* orthorhombic Rb₂Pb₂Ge₂O₉ [Cmcm]: r2SCAN meta-GGA calculated lowest direct bandgap 1.84 eV
* CrVO4-type TiPO₄: HSE06 hybrid DFT calculated lowest direct bandgap 3.40 eV
* monoclinic SrZnSi₂N₄ [P2₁]: HSE06 hybrid DFT calculated lowest direct bandgap 3.48 eV
* monoclinic Na₂C₃O₇ [C2]: HSE06 hybrid DFT calculated lowest direct bandgap 6.87 eV, ρ 2.17 g/cm^3, E_compound − E_competing phases 49 meV/atom